Computed values

With r2SCAN meta-GGA, we obtain for hexagonal BaAu$_{2}$ (P6/mmm) an elastic constant C33 of 52.46 GPa, an elastic constant C44 of 20.85 GPa, a Poisson's ratio (Hill average) of 0.341, a longitudinal speed of sound in a polycrystal of 2.693 km/s, a transverse speed of sound in a polycrystal of 1.324 km/s and an elastic Debye temperature of 145.2 K.

With DFT (PBEsol), we obtain for tetragonal Ni$_{5}$PbAs (P4/mmm) an elastic constant C33 of 223.2 GPa, an elastic constant C44 of 53.60 GPa, a Poisson's ratio (Hill average) of 0.380, a longitudinal speed of sound in a polycrystal of 4.718 km/s, a transverse speed of sound in a polycrystal of 2.073 km/s and an elastic Debye temperature of 295.8 K.

Calculations on tetragonal ZrPt$_{5}$Ag$_{2}$ (I4/mmm) (at the lattice parameters of ZrPt$_{5}$Cu$_{2}$) with DFT (PBEsol) yield an elastic constant C33 of 391.1 GPa, an elastic constant C44 of 175.1 GPa, a Poisson's ratio (Hill average) of 0.361, a longitudinal speed of sound in a polycrystal of 5.005 km/s, a transverse speed of sound in a polycrystal of 2.334 km/s and an elastic Debye temperature of 320.1 K.

Calculations on tetragonal RuRhCo$_{2}$Al$_{4}$ (I4/mmm) with HSE06 hybrid DFT yield an elastic constant C33 of 402.0 GPa, an elastic constant C44 of 142.2 GPa, a Poisson's ratio (Hill average) of 0.225, a longitudinal speed of sound in a polycrystal of 7.386 km/s, a transverse speed of sound in a polycrystal of 4.402 km/s and an elastic Debye temperature of 631.0 K.

With r2SCAN meta-GGA, we obtain for tetragonal CaLiGa$_{3}$ (I$\bar{4}$m2) (at the lattice parameters of CaZnGa$_{3}$) an elastic constant C33 of 108.0 GPa, an elastic constant C44 of 38.31 GPa, a Poisson's ratio (Hill average) of 0.219, a longitudinal speed of sound in a polycrystal of 4.926 km/s, a transverse speed of sound in a polycrystal of 2.954 km/s and an elastic Debye temperature of 364.2 K.

Calculations on hexagonal HfTaAl (P6$_{3}$/mmc) with vdW-DF yield an elastic constant C33 of 306.5 GPa, an elastic constant C44 of 53.13 GPa, a Poisson's ratio (Hill average) of 0.296, a longitudinal speed of sound in a polycrystal of 4.485 km/s, a transverse speed of sound in a polycrystal of 2.412 km/s and an elastic Debye temperature of 301.0 K.

With SG4, we obtain for tetragonal Y$_{3}$Ru$_{2}$Au (P4/mmm) an elastic constant C33 of 155.1 GPa, an elastic constant C44 of 43.19 GPa, a Poisson's ratio (Hill average) of 0.324, a longitudinal speed of sound in a polycrystal of 4.331 km/s, a transverse speed of sound in a polycrystal of 2.212 km/s and an elastic Debye temperature of 271.7 K.

Calculations on rhombohedral CaZnGe$_{2}$O$_{6}$ (R$\bar{3}$) with DFT (PBEsol) yield an elastic constant C33 of 174.4 GPa, an elastic constant C44 of 31.28 GPa, a Poisson's ratio (Hill average) of 0.284, a longitudinal speed of sound in a polycrystal of 6.471 km/s, a transverse speed of sound in a polycrystal of 3.553 km/s and an elastic Debye temperature of 509.9 K.

Calculations on Sc4AuAg2Al (R-3m) (on the lattice of Sc4AuAg2In) with HSE06 hybrid DFT yield an elastic constant C33 of 157.6 GPa, an elastic constant C44 of 34.60 GPa, a Poisson's ratio (Hill average) of 0.292, a longitudinal speed of sound in a polycrystal of 4.534 km/s, a transverse speed of sound in a polycrystal of 2.457 km/s and an elastic Debye temperature of 297.9 K.

Calculations on hexagonal LiAgC$_{2}$ (P$\bar{6}$m2) with optPBE-vdW yield an elastic constant C33 of 372.1 GPa, an elastic constant C44 of 2.98 GPa and a Poisson's ratio (Hill average) of 0.307.

Calculations on trigonal YLuLa$_{2}$O$_{6}$ (P$\bar{3}$m1) with DFT (PBEsol) yield an elastic constant C33 of 150.8 GPa, an elastic constant C44 of 29.12 GPa, a median energy of the optical transitions of 7.746 eV, a Poisson's ratio (Hill average) of 0.369, a longitudinal speed of sound in a polycrystal of 4.834 km/s and a transverse speed of sound in a polycrystal of 2.200 km/s.

Calculations on trigonal YScCu$_{2}$O$_{4}$ (P$\bar{3}$m1) with DFT (PBEsol) yield an elastic constant C33 of 331.2 GPa, an elastic constant C44 of 15.30 GPa and a Poisson's ratio (Hill average) of 0.372.